Formula & Space group & Case & Theory & Remark & Surface energy [J/m²] \\
\hline
LuTeH & No. 187 & (11$\bar{2}$0)-oriented surface, 3.9 Å film & HISS & doubtful: it includes the strain energy of another functional's geometry & 0.46 \\